r²SCAN+rVV10 run on tetragonal Nb₂RhCo(110) surface in P4/mmm, 4.0 Å thick film finished: D(E) averaged from about 0.2 eV below to about 0.2 eV above E_F = 1.411 states/eV per atom
DFT-LDA run on L10 VIr in P4/mmm finished: D(E) averaged from about 0.2 eV below to about 0.2 eV above E_F = 1.097 states/eV per atom, average v_F = 4.405 10⁵ m/s
vdW-DF3-opt1 run on Ta3V2Mo3 in Immm, (010) surface, 11.2 Å film finished: D(E) averaged from about 0.2 eV below to about 0.2 eV above E_F = 0.970 states/eV per atom
DFT (PBEsol) run on tetragonal CsCo₂S₂(101) surface in I4/mmm, 10.7 Å thick film finished: D(E) averaged from about 0.2 eV below to about 0.2 eV above E_F = 0.700 states/eV per atom, near-E_F spin polarization = 31.96 %, largest local spin magnetic moment μ_spin = 0.672 Bohr magnetons
r2SCAN meta-GGA run on Co5Ga6 in Immm, (001) surface, 6.0 Å film finished: D(E) averaged from about 0.2 eV below to about 0.2 eV above E_F = 0.615 states/eV per atom
r²SCAN+rVV10 run on Fe3Ni2 in Pmna finished: D(E) averaged from about 0.2 eV below to about 0.2 eV above E_F = 0.649 states/eV per atom, near-E_F spin polarization = -57.97 %, largest local spin magnetic moment μ_spin = 2.935 Bohr magnetons; vs experiment: Fe0.6Ni0.4 (alloy, Fm-3m): ordered moment 2.44 μB (polycrystal, for Fe, 298 K, disordered, neutron scattering)
BLYP run on orthorhombic RuB₂(110) surface, 9.7 Å thick film finished: D(E) averaged from about 0.2 eV below to about 0.2 eV above E_F = 0.362 states/eV per atom
r2SCAN meta-GGA run on monoclinic Ca₂Cu₂Ga in C2/c finished: D(E) averaged from about 0.2 eV below to about 0.2 eV above E_F = 0.543 states/eV per atom